Simulation summary

The (311) face of cuprite Cu2O (7.6-Å-thick slab) was studied in HISS, where its calculated bandgap equals 1.0 eV. Experimentally, bulk Cu2O (cuprite, Pn-3m) has a band gap of 2.1 eV.